Computed values

Task: estimate the r²SCAN result for a neutral vacancy on the Zn sublattice (V_{Zn}) (14-fold site) in Pd₄Zn₂GaSn (P4/mmm, No. 123) (32-atom host supercell).
Answer: mean radial displacement of the defect's first coordination shell (positive outward) 0.005 Å and maximum host-atom displacement 0.207 Å